Calculated properties

Formula	Functional	Remark	Result
MgSe2 (110) (Pa-3) with a HfS3 (001) (P21/m) overlayer	r²SCAN+rVV10	-	work of separation per unit area 0.255 J/m2; shortest interatomic distance across the interface 3.22 Å; interface dipole potential -0.515 eV
CuGaSe2 (110) (I-42d) with a La2Hf2O7 (110) (Fd-3m) overlayer	r²SCAN+rVV10	-	work of separation per unit area 0.731 J/m2; shortest interatomic distance across the interface 1.85 Å; interface dipole potential -1.46 eV
Sb2Te3 (0001) (R-3m) with a SrSn2As2 (0001) (R-3m) overlayer	r²SCAN+rVV10	-	shortest interatomic distance across the interface 3.44 Å; interface dipole potential -0.481 eV
SrAs (10-10) (P-62m) with a CuGaTe2 (110) (I-42d) overlayer	r²SCAN+rVV10	-	work of separation per unit area 1.04 J/m2; shortest interatomic distance across the interface 2.43 Å; interface dipole potential 1.78 eV
a-Al2O3 with a V overlayer	r²SCAN	a learned potential made the glass; this method failed a lab check: effective work function on HfO₂	Φ_m,eff 3.80 eV
SrS (100) (Fm-3m) with a SiC (110) (F-43m) overlayer, lattice match 2	r²SCAN+rVV10	-	work of separation per unit area 0.727 J/m2; shortest interatomic distance across the interface 2.38 Å; interface dipole potential 2.21 eV
GaN–a-Si0.6Sr0.4O0.97N0.42 interface	r²SCAN	a learned potential made the glass	volumetric mass density of the gate dielectric 3.36 g/cc; optical dielectric constant of the insulator 2.89
NiSi (111) (Pnma) deposited on ZnSnSb2 (110) (I-42d)	r²SCAN+rVV10 with HSE06 band edges	this method failed a lab check: a barrier's change between two metals on one substrate	n-type barrier height 0.316 eV; p-type barrier height 0.0460 eV